Li$_{2}$PRbS$_{3}$Se [Cm, No. 8] / r2SCAN / total (electronic + ionic) dielectric constant 7
Ba3Se2Te [P-3m1] / N12 / total (electronic + ionic) dielectric constant 15
Ba$_{2}$O$_{6}$PdZr [Fm$\bar{3}$m, No. 225] / PBEsol (remark: doubtful) / total (electronic + ionic) dielectric constant 24
AgSe$_{2}$Y [P2/m, No. 10], in the YAgS$_{2}$ lattice / PBEsol / total (electronic + ionic) dielectric constant 17
F$_{6}$He$_{2}$SrTi [Fm$\bar{3}$m, No. 225], in the CaHe$_{2}$TiF$_{6}$ lattice / r2SCAN / total (electronic + ionic) dielectric constant 6
BeLiO$_{4}$V [I$\bar{4}$, No. 82] / r2SCAN+D3(BJ) / total (electronic + ionic) dielectric constant 7
rhombohedral KNbO$_{3}$ [R3m, No. 160], [1$\bar{1}$00] axis strained uniaxially by +1.5% / r2SCAN / total (electronic + ionic) dielectric constant 46 [expt.: unstrained KNbO3 (perovskite, Amm2): static permittivity = 700 (298 K)]
BaO$_{6}$Ta$_{2}$ [C2/m, No. 12] / PBEsol / total (electronic + ionic) dielectric constant 14 [expt.: BaO6Ta2 (phase not stated): static permittivity = 22 (film)]
YInSe3 [Pnma] / r2SCAN / total (electronic + ionic) dielectric constant 29
Rb2TiCl2I4 [C2/m] / r2SCAN (remark: doubtful) / total (electronic + ionic) dielectric constant 13
wurtz-stannite Cu$_{2}$MgSe$_{4}$Si, [010] axis strained uniaxially by -2.4% / r2SCAN / total (electronic + ionic) dielectric constant 9
Cd$_{2}$MgSe$_{5}$Zn$_{2}$ [Imm2, No. 44] / PBEsol (remark: doubtful) / total (electronic + ionic) dielectric constant 10
CsZnAs [C2/m], at 1 GPa / PBEsol (remark: doubtful) / total (electronic + ionic) dielectric constant 12
BaKSb [F$\bar{4}$3m, No. 216] / r2SCAN / total (electronic + ionic) dielectric constant 9
CsScSTe [R3m] / r2SCAN / total (electronic + ionic) dielectric constant 15
La$_{4}$O$_{4}$Se$_{3}$ [Amm2, No. 38], (010) in-plane biaxial strain of -0.8% / r2SCAN (remark: doubtful: the k-mesh, or the interpolation on it, may be too coarse) / total (electronic + ionic) dielectric constant 29
Br$_{4}$Cs$_{2}$Pb [C2/m, No. 12], (010) in-plane biaxial strain of +2% / r2SCAN / total (electronic + ionic) dielectric constant 12
ordered Cs$_{0.75}$Rb$_{0.25}$Te [Pm, No. 6] / r2SCAN / total (electronic + ionic) dielectric constant 8
Br$_{3}$LiSn [P2$_{1}$/m, No. 11] / r2SCAN+D3(BJ)-ATM / total (electronic + ionic) dielectric constant 20
CdBe7S5Se3 [P3m1], +1.5% biaxial strain in the (0001) plane, other dimensions held / r2SCAN / total (electronic + ionic) dielectric constant 8
chalcopyrite MgSiP2 [I-42d], +2% uniaxial strain along [110] / PBEsol (remark: doubtful) / total (electronic + ionic) dielectric constant 12
LiCuTe [F-43m] / PBEsol (remark: doubtful) / total (electronic + ionic) dielectric constant 13
CsLuO2 [P63/mmc] / PBEsol / total (electronic + ionic) dielectric constant 18
low-pressure BMg$_{3}$N$_{3}$, [1$\bar{1}$00] axis strained uniaxially by -1.5% / r2SCAN / total (electronic + ionic) dielectric constant 9